Simulation summary

1. amorphous HfO2 surface bearing 6.7 OH groups per nm², reaction O-H* + Ru(EtCp)2 → O-Ru(EtCp)* + EtCpH (Ru(EtCp)2 = bis(ethylcyclopentadienyl)ruthenium) at a full inhibitor layer of acetylacetone (enol) (bound by Hacac + OH* → C5H7O2* + H2O; 3.3 per nm²), A = 1.19 nm², P = 10 Pa: transition-state theory on rev-vdW-DF2//r2SCAN+rVV10 (remark: not checked against measurements; a higher saddle may lie on the way; a surface atom is drawn up, over an unknown barrier; an unconfirmed saddle; one patch of a glass that a learned potential made; with estimated vibrations) lg(k_rev/s⁻¹), T = 250 °C 9.4, log10 of the reaction probability at 250 °C -39.7
2. pristine Mo(110), reaction Mo(PhEt)2 → C16H19Mo* + H* (by C-H scission; Mo(PhEt)2 = bis(ethylbenzene)molybdenum), A = 1.12 nm², P = 10 Pa: transition-state theory on rev-vdW-DF2//r2SCAN+rVV10 (remark: this method missed its lab check on sticking probabilities; a lower path may exist; crowded by its periodic images) lg(k_rev/s⁻¹), T = 250 °C 0.3
3. amorphous SiO2 surface bearing 4.1 OH groups per nm², reaction [C4H9O3P]H* + HfCl4 → [C4H9O3P]HfCl3* + HCl at a full inhibitor layer of butylphosphonic acid (bound by BuPO3H2 + OH* → PC4H10O3* + H2O; 3.4 per nm²), A = 1.45 nm², P = 10 Pa: transition-state theory on HSE06-D3(BJ)//r2SCAN+rVV10 (remark: not checked against measurements; a chelated product may be lower; an unconfirmed saddle; one patch of a glass that a learned potential made; the slab has a lower form; with estimated vibrations) lg(k_rev/s⁻¹), T = 250 °C 11.7
4. pristine W(110), reaction HfCl4 → HfCl3* + Cl* at a full inhibitor layer of hexafluoroacetylacetone (enol) (bound by Hhfac → C5HO2F6* + ½ H2; 2.0 per nm²), A = 1.48 nm², P = 10 Pa: transition-state theory on r2SCAN+rVV10 (remark: not checked against measurements; an unconfirmed saddle; with estimated vibrations) lg(k_rev/s⁻¹), T = 250 °C 11.3, log10 of the forward turnover frequency in s⁻¹ at 250 °C, neglecting the reverse reaction 4.1
5. pristine Cu(111), reaction [C4H9S]* + Hf(MeCp)2Me(OMe) → Me* + [C4H9S]Hf(MeCp)2(OMe)* (Hf(MeCp)2Me(OMe) = methoxo(methyl)bis(methylcyclopentadienyl)hafnium) at a full inhibitor layer of butanethiol (bound by BuSH → C4H9S* + ½ H2; 6.1 per nm²), A = 1.48 nm², P = 10 Pa: transition-state theory on optB88-vdW//r2SCAN+rVV10 (remark: not checked against measurements; a higher saddle may lie on the way; a product has no bond to the surface, and might desorb; a surface atom is drawn up, over an unknown barrier; an inhibitor lifts off the surface, over an unknown barrier; from a constrained structure, not a true saddle; includes a rearrangement of the surface; the top may be a constrained point on the way into the layer; with estimated vibrations) lg(k_rev/s⁻¹), T = 250 °C 4.4
6. bare C54 TiSi2(001) surface, reaction HfCl4 → HfCl3* + Cl* at a full inhibitor layer of butanal (bound by butanal → C4H7O* + H*; 3.8 per nm²), less one molecule per cell,, A = 1.57 nm², P = 10 Pa: transition-state theory on rev-vdW-DF2//r2SCAN+rVV10 (remark: not checked against measurements; other bonds change too; the inhibitors move aside, over an unknown barrier; the slab has a lower form; with estimated vibrations) lg(k_rev/s⁻¹), T = 250 °C 12.4, log10 of the forward turnover frequency in s⁻¹ at 250 °C, neglecting the reverse reaction 4.1
7. bare Pt(111), reaction MoO2Cl2 → MoO2Cl* + Cl*, 1.07 nm² cell, gas at 10 Pa: transition-state theory on r2SCAN+rVV10 (remark: this method missed its lab check on sticking probabilities; a higher saddle may lie on the way; a lower path may exist; its electronic state is in doubt) lg(k_rev/s⁻¹), T = 250 °C 9.7
8. TiN(111) with θ(O) = 1 at the next N sites and θ(H) = 1/3 on top of the O, reaction O-H* + MoO2Br2 → O-MoO2Br* + HBr, A = 0.93 nm², P = 10 Pa: transition-state theory on rev-vdW-DF2//r2SCAN+rVV10 (remark: this method missed its lab check on sticking probabilities; a structure isn't fully relaxed; the path was followed in a higher electronic state) lg(k_rev/s⁻¹), T = 250 °C 9.6
9. a-Si3N4 slab terminated by NH2 (4.3 nm⁻²) and NH (4.3 nm⁻²), reaction N-H* + HfCp2Cl2 → N-Hf(C5H5)2Cl* + HCl (HfCp2Cl2 = dichlorobis(cyclopentadienyl)hafnium), A = 1.16 nm², P = 10 Pa: transition-state theory on rev-vdW-DF2//r2SCAN+rVV10 (remark: this method missed its lab check on sticking probabilities; its edge-sharing tetrahedra may be unusually reactive; one patch of a glass that a learned potential made; the adsorbed by-product has given its proton to another atom; the slab has a lower form) lg(k_rev/s⁻¹), T = 250 °C 5.7
10. bare Ru(0001), reaction Ru(dmbd)(CO)3 → C9H9O3Ru* + H* (by C-H scission; Ru(dmbd)(CO)3 = tricarbonyl(2,3-dimethylbutadiene)ruthenium) at a full inhibitor layer of acetylacetone (enol) (bound by Hacac → C5H7O2* + ½ H2; 2.5 per nm²), 1.57 nm² cell, gas at 10 Pa: transition-state theory on r2SCAN+rVV10 (remark: not checked against measurements; a product has no bond to the surface, and might desorb; an unconfirmed saddle; its electronic state is in doubt; with estimated vibrations) lg(k_rev/s⁻¹), T = 250 °C 7.0
11. hydroxylated m-ZrO2(-111) surface (4.5 bridging OH/nm²), reaction O-H* + MoCl5 → O-MoCl4* + HCl, A = 1.33 nm², P = 10 Pa: transition-state theory on optB88-vdW//r2SCAN+rVV10 (remark: r2SCAN+rVV10 missed its lab check on sticking probabilities; a lower path may exist; with estimated vibrations) lg(k_rev/s⁻¹), T = 250 °C 1.4, log10 of the reaction probability at 250 °C 0.0
12. bare Co(0001), reaction [C2H3O2]* + HfCl4 → Cl* + [C2H3O2]HfCl3* at a full inhibitor layer of acetic acid (bound by AcOH → C2H3O2* + ½ H2; 6.8 per nm²), 1.47 nm² cell, gas at 10 Pa: transition-state theory on rev-vdW-DF2//r2SCAN+rVV10 (remark: not checked against measurements; from a constrained structure, not a true saddle; the top may be a constrained point on the way into the layer; with estimated vibrations) lg(k_rev/s⁻¹), T = 250 °C 6.9, log10 of the forward turnover frequency in s⁻¹ at 250 °C, neglecting the reverse reaction 3.8
13. amorphous InGaZnO4 surface bearing 6.9 OH groups per nm², reaction [C4H9S]* + HfCl4 → Cl* + [C4H9S]HfCl3 at a full inhibitor layer of butanethiol (bound by BuSH + OH* → C4H9S* + H2O; 5.2 per nm²), A = 1.16 nm², P = 10 Pa: transition-state theory on optB88-vdW//r2SCAN+rVV10 (remark: not checked against measurements; from a constrained structure, not a true saddle; in the adsorbed product the ligand only bridges to the surface; one patch of a glass that a learned potential made; the slab has a lower form; with estimated vibrations) lg(k_rev/s⁻¹), T = 250 °C 6.1
14. amorphous WO3 with 4.1 × 10¹⁴ OH/cm² (model of W native oxide), reaction RuO4 → RuO4 (which only trades O with the surface, and is left with no bond to it), A = 1.46 nm², P = 10 Pa: transition-state theory on rev-vdW-DF2//r2SCAN+rVV10 (remark: this method missed its lab check on sticking probabilities; a product has no bond to the surface, and might desorb; one patch of a glass that a learned potential made; the saddle covers only part of the step; the saddle may be that of another motion) lg(k_rev/s⁻¹), T = 250 °C 2.1
15. disordered RuO2 layer on Ru(0001), with 3.8 OH per nm² (a model of ruthenium's native oxide), reaction O-H* + SiMe3(NMe2) → O-SiMe3* + HNMe2 (SiMe3(NMe2) = (dimethylamino)trimethylsilane), 1.57 nm² cell, gas at 10 Pa: transition-state theory on rev-vdW-DF2//r2SCAN+rVV10 (remark: this method missed its lab check on sticking probabilities; a structure isn't fully relaxed; its electronic state is in doubt; one patch of a glass that a learned potential made; other bonds change too; with estimated vibrations) lg(k_rev/s⁻¹), T = 250 °C -1.9, log10 of the reaction probability at 250 °C -2.4
16. 4H-SiC(0001) with each outermost Si atom capped by a single OH, reaction O-H* + RuO4 → O-RuO3(OH)*, A = 0.98 nm², P = 10 Pa: transition-state theory on r2SCAN+rVV10 (remark: this method missed its lab check on sticking probabilities; a higher saddle may lie on the way; on the hexagonally stacked one of this polytype's two terraces; the path was followed in a higher electronic state) lg(k_rev/s⁻¹), T = 250 °C 11.3
17. amorphous Al2O3 with 7.2 OH per nm², reaction OctPO3H2 → C8H18O3P* + H* (by O-H scission; OctPO3H2 = octylphosphonic acid), 2.22 nm² cell, gas at 10 Pa: transition-state theory on optB88-vdW//r2SCAN+rVV10 (remark: r2SCAN+rVV10 missed its lab check on sticking probabilities; one patch of a glass that a learned potential made; other bonds change too; the slab has a lower form) lg(k_rev/s⁻¹), T = 250 °C 7.5